Computed values

compound & symmetry & case & method & remark & result \\
\hline
the gas-phase ion-pair formation e⁻ + CF3CHFCF3 → CF3CHCF3⁺ (rearranged) + F⁻ + e⁻ & - & parent molecule: 1,1,1,2,3,3,3-heptafluoropropane & PBE0-D3(BJ)//ωB97X-D3(BJ) & not checked against measurements & 0 K thermochemical threshold energy 10.62 eV \\
interstitial H in amorphous InGaZnO4 (cooled at 3 K/ps) & - & charge -1, as a hydroxyl whose O is bonded to In at 2.17 Å, In at 2.18 Å, In at 2.37 Å, with the next O 1.76 Å from H & r2SCAN & a learned potential made the glass; this method's wavenumbers just missed their lab check & O-H stretching mode frequency (harmonic) 3193 cm-1; d(O–H) 0.990 Å; Bader charge of the hydrogen atom 0.60 e \\
pristine (101̄0)-oriented slab of wurtzite-phase ZnO & - & N atom (in C4H12HfN2; bonded to 2 C and Hf, and to Zn of the surface; one of 2 alike) of the adsorbed product of the step Hf(NMe2)3* → Hf(NMe2)2* + NMe2* (earlier: Hf(NMe2)4 dissociates at its bond to NMe2), surface coverage 0.75 nm⁻² & r2SCAN on r2SCAN+rVV10 geometries & the product may have lower forms & Bader charge on N in the ground state -1.27 e; Bader charge on core-ionised N, counting the hole's positive charge -1.20 e; ΔN_Bader of the adsorbate (core-hole state minus ground state, overestimates charge transfer) 0.33; initial-state ΔBE(N 1s) range across like atoms (max − min) 0.21 eV \\
an adlayer of atomic Ti on Si-terminated C49-TiSi2(021) (axes a < c < b) & - & 1.36 nm² cell & RPBE//rev-vdW-DF2 & not checked against measurements; lies above a mixture of thinner and denser layers in rev-vdW-DF2; may include the slab's own magnetism & adlayer formation energy per adsorbate at 8.8/nm², with bulk Ti as the reference state -0.08 eV \\
α-cristobalite SiO2(101) with 4.9 single silanols per nm² & - & C atom (in C6H15HfO3; bonded to 2 H, O and C; one of 3 alike) of the adsorbed product of the step O-H* + Hf(OEt)4 → O-Hf(OEt)3* + EtOH, coverage 0.61 per nm² & PBEsol ΔSCF on r2SCAN+rVV10 geometries & not checked against measurements; the product may have lower forms & core-level C 1s binding-energy shift (relative to C bonded to 2 H, O and C in gaseous Hf(OEt)4) -0.09 eV \\
otherwise hydrogen-covered 4H-SiC(0001̄) & - & reaction Al(CH3)3(g) → Al(CH3)2* + CH3* (dissociative adsorption) at two neighbouring top atoms (bare C and bare C), lateral cell area of 0.98 nm² & rev-vdW-DF2//r2SCAN+rVV10 & not checked against measurements & binding energy before reaction (negative if bound) -1.10 eV; energy of reaction, from isolated reactants to product -4.20 eV \\
Si dangling bond (backed by two O and one Ge) with added F near the interface of SiO2 on Ge(001) & - & 1.1 Å from interface 2 on the amorphous SiO₂ side & r2SCAN & one site in one model; a nearby site is lower; a lower state of another sort isn't counted; the site was built around H, so may be tight; a lower structure may be missing; not checked against measurements & energy required to remove the F atom to a free neutral atom at fixed defect charge 0 6.56 eV \\
rock-salt AlN doped with 8.33 at.% Dy (cation basis) & - & cell and ions relaxed to zero stress, single Al₄₄Dy₄N₄₈ SQS cell & LDA & the same calculation in r2SCAN+rVV10 missed its lab check & energy difference from the wurtzite phase, E − E_wurtzite 243.4 meV per formula unit \\
Σ37 (743)[-111] symmetric tilt grain boundary in CsCl-type NiAl & - & - & RPBE & not checked against measurements; a lower structure may exist; may depend on the cell's size & separation work 2.59 J m-2 \\
Si(100)-(2×1) with two Cl per dimer, one on each dimer atom & - & reaction Ru(dmbd)(CO)3 → Ru(dmbd)(CO)2* + CO (Ru(dmbd)(CO)3 = tricarbonyl(2,3-dimethylbutadiene)ruthenium), 1.18 nm² slab cell, gas phase at 10 Pa & transition-state theory on r2SCAN+rVV10 & this method missed its lab check on sticking probabilities; the saddle may be that of another motion & Arrhenius activation energy at 250 °C, relative to the adsorbed state 1.82 eV; log10(ν / s⁻¹) of the reaction out of the adsorbed state at 250 °C 14.1; log10 of the surface reaction rate constant relative to the adsorbed state, k in s⁻¹, T = 250 °C -3.5; log10(k_rev/s⁻¹) at 250 °C 9.7; decadic logarithm of the reaction probability per incident molecule at 250 °C -17.2 \\
rutile TiO₂ with 2 Al_Ti and 1 V_O per 16-f.u. cell & - & lowest arrangement found, (110) film at -1% biaxial strain, space group Fmm2 & r2SCAN+rVV10 & not checked against measurements; the rutile cell can't hold a distortion that may lower it; for one orientation of the dopants & effective coordination number of Ti 5.6; maximum titanium offset with respect to its site in the ideal structure 0.40 Å; maximum oxygen offset with respect to its site in the ideal structure 0.18 Å \\
the gas-phase dissociative ionization e⁻ + Sn(OH)(acac) → Sn(OH)⁺ + acac + 2 e⁻ & - & acac: acetylacetonato & r2SCAN-D4//ωB97X-D3(BJ) & not checked against measurements & 0 K thermochemical threshold energy 10.68 eV \\
a-Si₂N₂O & - & reaction Si-N + HF → Si-F + H-N of one molecule with one Si-N bond, at one Si–N bond (1.73 Å) chosen for its low-lying transition state, where the attacked Si has 3 O and 1 N neighbors and the leaving N has 3 Si, at 116° and 123° to the bond & transition-state theory on r2SCAN+rVV10 & not checked against measurements; a learned potential made the glass; other bonds change too; the highest of 2 saddles; the attacked bond doesn't fully break; no tunnelling or back reaction & log10 of the pre-exponential factor in s⁻¹ at 25 °C, including the zero-point contribution 13.7; log10(k/s⁻¹) at 400 °C, with the molecule already next to the bond 10.5; log10 of the rate in s⁻¹, normalized per bond, at the equilibrium gas loading for 1 bar and 400 °C 5.4; log10 of the pre-exponential factor in s⁻¹ at 400 °C, including the zero-point contribution 12.9; log10(k/s⁻¹) at 900 °C, with the molecule already next to the bond 11.3; log10 of the rate in s⁻¹, normalized per bond, at the equilibrium gas loading for 1 bar and 900 °C 5.4 \\
H₂ adsorbed on (0001)-oriented ruthenium after prior adsorption of 2.5 C₅H₅ groups per nm² & - & lateral cell area: 1.59 nm² & RPBE//rev-vdW-DF2 & the same calculation in rev-vdW-DF2 missed its lab check on clean surfaces; an adsorbed state may be short-lived; it may split as it lands; the clean surface's cell may differ in width & change in E_ads with respect to the pristine surface (positive = less strongly bound) 0.09 eV \\
one N atom replacing one O atom in amorphous In-Ga-Zn oxide (In:Ga:Zn atomic ratio 10:1:1) & - & charge +1, as N bonded to an O, with O bonded to Ga at 1.93 Å, In at 2.42 Å, and N bonded to In at 2.13 Å, In at 2.15 Å, In at 2.29 Å & r2SCAN & a learned potential made the glass & d(O–N) 1.516 Å; ω_max of the defect (harmonic, host fixed) 785 cm-1; Bader partial charge on that oxygen -0.91 e; Bader partial charge on that nitrogen -0.86 e \\
two-atom system of uncharged H and Al in free space & - & lowest-energy state found, classical scattering from the repulsive branch, as a function of c.m. collision energy & scalar-relativistic ωB97M-V & not checked against measurements & cross section for momentum transfer at an energy of 100 eV 0.641 Å²; cross section for momentum transfer at an energy of 300 eV 0.226 Å²; cross section for momentum transfer at an energy of 1000 eV 0.0631 Å² \\
reaction MoH2Cp2(g) + 20 H2O(g) → Mo(s) + 10 CO2(g) + 26 H2(g) & - & - & ωB97M(2) with measured sublimation enthalpies & the same calculation in ωB97M-V missed its lab check & heat of reaction at 298 K (ΔH) 6.63 eV \\
β-Si₃N₄(0001) with 6.0 NH₂/nm² and 6.0 NH/nm² & - & band of the antisymmetric C-H stretch of CH3 bonded to Si (4 modes per cell) at the reacting site after the step N-H* + SiMe3Cl → N-SiMe2Cl* + CH4, A_cell = 1.5 nm² & rev-vdW-DF2 & not checked against measurements; the product may have lower forms & integrated IR absorption intensity per cell, polarised along the surface normal 9.2 km/mol \\
amorphous In-Ga-Zn oxide (In:Ga:Zn = 4:2:3) & - & Ga atom (bonded to 4 O; 3.26 Å from the defect) at interstitial H (charge -1; as a hydroxyl; nearest metals Zn at 2.4 Å, Ga at 2.5 Å, Zn at 3.0 Å, In at 3.2 Å and Ga at 3.3 Å) & r2SCAN & not checked against measurements; a learned potential made the glass; it may ionize in a larger cell; metals trap two of the electrons, and in HSE06 such forms are almost never as stable as charge +1; includes a lasting rearrangement of the glass; without the cell's charged background, about 0.2 eV higher per unit of positive charge; with the core hole its sign may differ & initial-state contribution to the Ga 1s binding energy shift from the average over Ga atoms in the defect-free film 0.20 eV; change in the atom's initial-state Ga 1s binding energy on introducing the defect 0.04 eV \\
one Co atom on a free-standing octahedral (1T) ZrS₂ monolayer missing one S atom from its upper face & - & at the site where it settles coming from above & r2SCAN+rVV10 & - & Q_B(Co) 0.04 e; nearest-neighbour Co–S distance 2.29 Å; nearest-neighbour Co–Zr distance 2.75 Å \\
S substituting for Al at the (211) twin boundary in θ-CuAl2 & - & one solute atom per 0.74 nm² & r2SCAN & not checked against measurements & change in Griffith work of interfacial separation per solute atom (Rice-Wang, negative if embrittling), solute at the energetically preferred site on either fracture surface -1.77 eV; Δ(2γ_int), solute at its most stable site on either fracture surface -0.38 J m-2; free-surface segregation energy ΔE_seg^FS in CuAl₂, relative to the solute on a substitutional bulk site, for the most stable site on either fracture surface (negative = segregation favored) -2.14 eV \\
gaseous TiMe⁻ & - & triplet, anion of: methyltitanium & ωB97X-D3(BJ) & - & q_Hirshfeld(Ti) -0.56 e; charge on the methyl ligand from Hirshfeld population analysis -0.44 e; Hirshfeld spin population ρ_spin(Ti) 1.98; Hirshfeld spin population of the methyl group 0.02 \\
NTi₂ & P4₂/mnm & Ru impurity, chemical-potential range limited by precipitation of the pure elements or by vacancies forming spontaneously, without other compounds as competing phases & RPBE on r2SCAN geometries & the same calculation in r2SCAN missed its lab check & activation energy for Ti-vacancy-mediated diffusion at equilibrium under Ti-rich conditions, referenced to the most stable site 5.62 eV; equilibrium activation energy Q for diffusion via Ti vacancies in the N-rich limit, measured from its lowest-energy site 3.85 eV \\
gaseous GaMe2(OSiMe3) & - & name: dimethyl(trimethylsiloxo)gallium & ωB97X-D3(BJ) & - & center-to-ligand Ga-C separation 1.955 Å; d(Ga–O) 1.794 Å; C–Ga–C angle 130 deg; smallest angle between Ga–C and Ga–O bonds at the same Ga atom 113 deg; largest C–Ga–O bond angle 117 deg \\
[Fe(NH₂OH)(H₂O)₅]³⁺ + NH₂OH ⇌ [Fe(NH₂OH)₂(H₂O)₄]³⁺ + H₂O in water & - & ligand, in any protonation state: hydroxylamine & PBE0-D3(BJ)/SMD//B3LYP-D4 with no outer waters & the same calculation in ωB97M-V/SMD missed its lab check; the method's mean absolute error on like measurements is 8.8 log units & binding constant expressed as log10 K at 25 °C 7.2 \\
clean, flat Si-terminated C40-TaSi₂(101̄1) surface & - & terminated with the top layer 0.50 Å above the next (Si/Ta) layer, (1×1) surface cell & r2SCAN & not checked against measurements & interband reflection probability of electrons 0.18 \\
α-Al₂O₃ & R3̄c & nitrogen interstitial defect, charge +2, spin 1/2, about C1 symmetry, nucleus: O with 4 Al at 1.87 to 2.00 Å, 2.32 Å from the atom with the most spin & PBEsol on HSE06 geometries & a lower, rearranged state exists & Fermi contact hyperfine coupling a_iso of ¹⁷O -10.0 MHz; A_dip(¹⁷O) (A∥ = A_iso + 2A_dip) -10.6 MHz; ¹⁷O quadrupole coupling constant 2.13 MHz; atomic spin population (Voronoi partitioning) 0.062 electrons \\
cubic AlAs & - & copper interstitial defect, in the lowest-energy configuration along its migration path & HSE06 & not checked against measurements & triply degenerate eigenvalue of the elastic dipole tensor (q = +1, E_F = E_v, > 0 for dilatation of the crystal) 3.0 eV \\
Cl_Se in free-standing monolayer GaSe & - & - & rev-vdW-DF2 & such values missed their lab check & trap level E_t − E_v (0/+1) 1.45 eV; trap depth E_c − E_t (0/+1) 0.41 eV; absolute (+1/0) transition level (vacuum level = 0) -4.56 eV; trap level E_t − E_v (−1/0) 1.56 eV; trap depth E_c − E_t (−1/0) 0.30 eV; absolute (0/-1) transition level (vacuum level = 0) -4.46 eV \\
H⁻ production by DEA to gas-phase MoH₂Cl₃ with MoHCl₃ as the neutral fragment & - & - & ωB97M-V//ωB97X-D3(BJ) & not checked against measurements & 0 K thermochemical threshold energy 1.11 eV \\
baddeleyite (O₂Zr) & - & oxygen-site nitrogen, charge 0, spin 1/2, on the O site with 3 Zr at a mean 2.09 Å, about C1 symmetry, nucleus: Zr with 6 O at 2.04 to 2.27 Å and 1 N at 2.20 Å, 2.2 Å from the atom with the most spin & PBEsol on HSE06 geometries & this charge is never the stable one & e²qQ/h (⁹¹Zr) -28.5 MHz; atomic spin population (Voronoi partitioning) -0.007 electrons \\
gas-phase dissociative ionization e⁻ + P(vinyl)2 → P(vinyl)⁺ (rearranged) + C2H3 + 2 e⁻ & - & - & ωB97M-V//ωB97X-D3(BJ) & not checked against measurements & 0 K thermochemical threshold energy 11.89 eV \\